First-principles data

r2SCAN+rVV10 predicts that amorphous Al62La31Sc7 oxide (remark: a learned potential made the glass) has a constant-volume specific heat (harmonic approximation, 500 K) of 0.623 J/(g K) and a constant-volume specific heat (harmonic approximation, 600 K) of 0.649 J/(g K).
r2SCAN+rVV10 predicts that amorphous (In2O3)0.562(SnO2)0.344(ZnO)0.094 (remark: a learned potential made the glass) has a constant-volume specific heat (harmonic approximation, 100 K) of 0.166 J/(g K), a constant-volume specific heat (harmonic approximation, 150 K) of 0.240 J/(g K), a constant-volume specific heat (harmonic approximation, 200 K) of 0.297 J/(g K), a constant-volume specific heat (harmonic approximation, 250 K) of 0.338 J/(g K), a constant-volume specific heat (harmonic approximation, 300 K) of 0.367 J/(g K) and a constant-volume specific heat (harmonic approximation, 400 K) of 0.403 J/(g K).
r2SCAN+rVV10 gives amorphous Ge29As34S37 (remark: a learned potential made the glass) a constant-volume specific heat (harmonic approximation, 100 K) of 0.246 J/(g K), a constant-volume specific heat (harmonic approximation, 150 K) of 0.315 J/(g K), a constant-volume specific heat (harmonic approximation, 200 K) of 0.354 J/(g K), a constant-volume specific heat (harmonic approximation, 250 K) of 0.377 J/(g K), a constant-volume specific heat (harmonic approximation, 300 K) of 0.391 J/(g K) and a constant-volume specific heat (harmonic approximation, 400 K) of 0.406 J/(g K).
r2SCAN+rVV10 gives amorphous Si0.9B0.1O1.807N0.095 (remark: a learned potential made the glass) a constant-volume specific heat (harmonic approximation, 500 K) of 0.986 J/(g K) and a constant-volume specific heat (harmonic approximation, 600 K) of 1.06 J/(g K).
r2SCAN+rVV10 predicts that amorphous Ge16Sb13Se71 (remark: a learned potential made the glass) has a constant-volume specific heat (harmonic approximation, 100 K) of 0.211 J/(g K), a constant-volume specific heat (harmonic approximation, 150 K) of 0.249 J/(g K), a constant-volume specific heat (harmonic approximation, 200 K) of 0.268 J/(g K), a constant-volume specific heat (harmonic approximation, 250 K) of 0.278 J/(g K), a constant-volume specific heat (harmonic approximation, 300 K) of 0.284 J/(g K) and a constant-volume specific heat (harmonic approximation, 400 K) of 0.290 J/(g K).
r2SCAN+rVV10 predicts that amorphous (TiO2)0.717(ZrO2)0.214(Ta2O5)0.07 (remark: a learned potential made the glass) has a constant-volume specific heat (harmonic approximation, 500 K) of 0.628 J/(g K) and a constant-volume specific heat (harmonic approximation, 600 K) of 0.651 J/(g K).
r2SCAN+rVV10 predicts that amorphous Sb18Se53S29 (remark: a learned potential made the glass) has a constant-volume specific heat (harmonic approximation, 100 K) of 0.233 J/(g K), a constant-volume specific heat (harmonic approximation, 150 K) of 0.277 J/(g K), a constant-volume specific heat (harmonic approximation, 200 K) of 0.300 J/(g K), a constant-volume specific heat (harmonic approximation, 250 K) of 0.313 J/(g K), a constant-volume specific heat (harmonic approximation, 300 K) of 0.321 J/(g K) and a constant-volume specific heat (harmonic approximation, 400 K) of 0.329 J/(g K).
r2SCAN+rVV10 predicts that amorphous Al95Sr5 oxide (remark: a learned potential made the glass) has a constant-volume specific heat (harmonic approximation, 100 K) of 0.217 J/(g K), a constant-volume specific heat (harmonic approximation, 150 K) of 0.382 J/(g K), a constant-volume specific heat (harmonic approximation, 200 K) of 0.529 J/(g K), a constant-volume specific heat (harmonic approximation, 250 K) of 0.652 J/(g K), a constant-volume specific heat (harmonic approximation, 300 K) of 0.748 J/(g K) and a constant-volume specific heat (harmonic approximation, 400 K) of 0.881 J/(g K).
r2SCAN+rVV10 gives amorphous Al0.5Si0.5O0.968N0.521 (remark: a learned potential made the glass) a constant-volume specific heat (harmonic approximation, 100 K) of 0.214 J/(g K), a constant-volume specific heat (harmonic approximation, 150 K) of 0.376 J/(g K), a constant-volume specific heat (harmonic approximation, 200 K) of 0.520 J/(g K), a constant-volume specific heat (harmonic approximation, 250 K) of 0.642 J/(g K), a constant-volume specific heat (harmonic approximation, 300 K) of 0.743 J/(g K) and a constant-volume specific heat (harmonic approximation, 400 K) of 0.890 J/(g K).
r2SCAN+rVV10 predicts that 67.8TiO2·9.3Bi2O3·23TeO2 glass (remark: a learned potential made the glass) has a constant-volume specific heat (harmonic approximation, 500 K) of 0.530 J/(g K) and a constant-volume specific heat (harmonic approximation, 600 K) of 0.548 J/(g K).
DFT-r2SCAN predicts that amorphous Co55Fe24B21 (remark: a learned potential made the glass) has a constant-volume specific heat (harmonic approximation, 500 K) of 0.488 J/(g K) and a constant-volume specific heat (harmonic approximation, 600 K) of 0.497 J/(g K).
r2SCAN+rVV10 gives amorphous Si94Zr6 oxide (remark: a learned potential made the glass) a constant-volume specific heat (harmonic approximation, 500 K) of 0.919 J/(g K) and a constant-volume specific heat (harmonic approximation, 600 K) of 0.980 J/(g K).
r2SCAN+rVV10 gives amorphous Si52La29Zr19 oxynitride with 35% N (remark: a learned potential made the glass) a constant-volume specific heat (harmonic approximation, 500 K) of 0.562 J/(g K) and a constant-volume specific heat (harmonic approximation, 600 K) of 0.589 J/(g K).
r2SCAN+rVV10 gives amorphous (SiO2)0.758(TiO2)0.143(B2O3)0.06(Al2O3)0.038 (remark: a learned potential made the glass) a constant-volume specific heat (harmonic approximation, 100 K) of 0.269 J/(g K), a constant-volume specific heat (harmonic approximation, 150 K) of 0.417 J/(g K), a constant-volume specific heat (harmonic approximation, 200 K) of 0.542 J/(g K), a constant-volume specific heat (harmonic approximation, 250 K) of 0.647 J/(g K), a constant-volume specific heat (harmonic approximation, 300 K) of 0.735 J/(g K) and a constant-volume specific heat (harmonic approximation, 400 K) of 0.870 J/(g K).
r2SCAN+rVV10 gives amorphous Ge20As30Te50 (at.%) (remark: a learned potential made the glass) a constant-volume specific heat (harmonic approximation, 500 K) of 0.244 J/(g K) and a constant-volume specific heat (harmonic approximation, 600 K) of 0.245 J/(g K).
r2SCAN+rVV10 gives amorphous Al65Si19B16 oxynitride with 38% N (remark: a learned potential made the glass) a constant-volume specific heat (harmonic approximation, 100 K) of 0.211 J/(g K), a constant-volume specific heat (harmonic approximation, 150 K) of 0.379 J/(g K), a constant-volume specific heat (harmonic approximation, 200 K) of 0.533 J/(g K), a constant-volume specific heat (harmonic approximation, 250 K) of 0.664 J/(g K), a constant-volume specific heat (harmonic approximation, 300 K) of 0.772 J/(g K) and a constant-volume specific heat (harmonic approximation, 400 K) of 0.929 J/(g K).
r2SCAN+rVV10 predicts that amorphous (Al2O3)0.527(SiO2)0.473 (remark: a learned potential made the glass) has a constant-volume specific heat (harmonic approximation, 100 K) of 0.238 J/(g K), a constant-volume specific heat (harmonic approximation, 150 K) of 0.405 J/(g K), a constant-volume specific heat (harmonic approximation, 200 K) of 0.550 J/(g K), a constant-volume specific heat (harmonic approximation, 250 K) of 0.671 J/(g K), a constant-volume specific heat (harmonic approximation, 300 K) of 0.769 J/(g K) and a constant-volume specific heat (harmonic approximation, 400 K) of 0.910 J/(g K).
r2SCAN+rVV10 gives amorphous Si0.61La0.39O1.381N0.283 (remark: a learned potential made the glass) a constant-volume specific heat (harmonic approximation, 500 K) of 0.568 J/(g K) and a constant-volume specific heat (harmonic approximation, 600 K) of 0.597 J/(g K).
r2SCAN+rVV10 predicts that amorphous (Al2O3)0.8(P2O5)0.2 (remark: a learned potential made the glass) has a constant-volume specific heat (harmonic approximation, 100 K) of 0.239 J/(g K), a constant-volume specific heat (harmonic approximation, 150 K) of 0.402 J/(g K), a constant-volume specific heat (harmonic approximation, 200 K) of 0.546 J/(g K), a constant-volume specific heat (harmonic approximation, 250 K) of 0.666 J/(g K), a constant-volume specific heat (harmonic approximation, 300 K) of 0.763 J/(g K) and a constant-volume specific heat (harmonic approximation, 400 K) of 0.903 J/(g K).
r2SCAN+rVV10 predicts that amorphous Si58Al32P10 oxide (remark: a learned potential made the glass) has a constant-volume specific heat (harmonic approximation, 500 K) of 0.978 J/(g K) and a constant-volume specific heat (harmonic approximation, 600 K) of 1.04 J/(g K).
r2SCAN+rVV10 predicts that amorphous Ge33Se37S30 (remark: a learned potential made the glass) has a constant-volume specific heat (harmonic approximation, 100 K) of 0.234 J/(g K), a constant-volume specific heat (harmonic approximation, 150 K) of 0.295 J/(g K), a constant-volume specific heat (harmonic approximation, 200 K) of 0.330 J/(g K), a constant-volume specific heat (harmonic approximation, 250 K) of 0.351 J/(g K), a constant-volume specific heat (harmonic approximation, 300 K) of 0.363 J/(g K) and a constant-volume specific heat (harmonic approximation, 400 K) of 0.377 J/(g K).
r2SCAN+rVV10 predicts that amorphous Si72N5H23 (at.%, mass density 2.150 g cm⁻³) (remark: a learned potential made the glass) has a constant-volume specific heat (harmonic approximation, 100 K) of 0.303 J/(g K), a constant-volume specific heat (harmonic approximation, 150 K) of 0.476 J/(g K), a constant-volume specific heat (harmonic approximation, 200 K) of 0.617 J/(g K), a constant-volume specific heat (harmonic approximation, 250 K) of 0.724 J/(g K), a constant-volume specific heat (harmonic approximation, 300 K) of 0.802 J/(g K) and a constant-volume specific heat (harmonic approximation, 400 K) of 0.905 J/(g K).
r2SCAN+rVV10 gives amorphous (TiO2)0.857(Ta2O5)0.143 (remark: a learned potential made the glass) a constant-volume specific heat (harmonic approximation, 100 K) of 0.186 J/(g K), a constant-volume specific heat (harmonic approximation, 150 K) of 0.293 J/(g K), a constant-volume specific heat (harmonic approximation, 200 K) of 0.379 J/(g K), a constant-volume specific heat (harmonic approximation, 250 K) of 0.444 J/(g K), a constant-volume specific heat (harmonic approximation, 300 K) of 0.493 J/(g K) and a constant-volume specific heat (harmonic approximation, 400 K) of 0.556 J/(g K).
r2SCAN+rVV10 predicts that amorphous (Ta2O5)0.59(Al2O3)0.28(Bi2O3)0.13 (remark: a learned potential made the glass) has a constant-volume specific heat (harmonic approximation, 100 K) of 0.137 J/(g K), a constant-volume specific heat (harmonic approximation, 150 K) of 0.200 J/(g K), a constant-volume specific heat (harmonic approximation, 200 K) of 0.251 J/(g K), a constant-volume specific heat (harmonic approximation, 250 K) of 0.290 J/(g K), a constant-volume specific heat (harmonic approximation, 300 K) of 0.320 J/(g K) and a constant-volume specific heat (harmonic approximation, 400 K) of 0.360 J/(g K).